Calculated properties

At the r²SCAN+rVV10 level, the etch step (*O)2SiF2 + H2O(g) + H2O(g) → (*O)SiF2(OH) + *OH + H2O(g) (H2O breaking the Si-O back bond, with a second H2O as the proton's relay; once the site has reacted with 1 HF) on single-silanol-terminated (101) surface of α-cristobalite SiO<sub>2</sub> with a hydroxyl density of 4.9 nm⁻² (1.63 nm² supercell) (remark: this method missed its lab check on barriers; a higher saddle may lie on the way; the saddle covers only a later part of the step; the saddle covers only part of the step) shows an activation energy from the adsorbed state of 0.86 eV, a transition-state energy relative to the separated reactants of -0.59 eV, a reverse barrier from the adsorbed products of 0.29 eV and an effective barrier (largest energy rise from an earlier to a later state along the pathway, including desorption) of 1.19 eV.